DFT results

rubidium sodium calcium hydride (Rb2Na5CaH4) [P4/mmm] was studied in r²SCAN, where its r2SCAN square-wire resistivity ρ (w = 8 nm, T = 300 K) equals 28.3 μΩ·cm. sodium aluminum oxide (NaAlO2) [Pbca] was studied in r²SCAN, where its high-frequency relative permittivity equals 2.53, its frequency of the lowest-lying optical mode equals 78 cm-1, its highest optical phonon frequency for q → 0 including the nonanalytic term equals 923 cm-1 and its Pekar factor 1/ε∞ − 1/ε_0 equals 0.257. cesium phosphide (CsP2) [P21/m] was studied in r2SCAN+rVV10, from the Fermi surface, where its mean intraband plasma frequency equals 1.89 eV. Within r²SCAN, YIr2Si2 [P4/nmm] is found to have a mass density of 10.61 g/cc, an energy relative to competing phases of 29 meV atom⁻¹, an E_coh per atom of 6.68 eV per atom and a density of states at the Fermi level of 0.42 per eV per atom. Within r2SCAN+rVV10, mixed-valence perovskite CsAuBr3 is found to have a lowest zone-centre optical mode frequency of 37 cm-1, a highest optical phonon frequency for q → 0 including the nonanalytic term of 241 cm-1 and a mean wavenumber of the polar vibrational modes of 50 cm-1. Within r²SCAN, yttrium magnesium hydride (Y3MgH8) [Pm-3m] is found to have a cell volume per atom of 11.1 Å³ per atom. Within G0W0 with spin-orbit coupling, rubidium thallium iodide (RbTl3I4) [Pm-3m] is found to have a calculated energy gap of 3.20 eV. Within r2SCAN+rVV10, scandium titanium aluminum carbide (ScTi2AlC) [P4/mmm] is found to have a ΔHf of -0.64 eV per atom.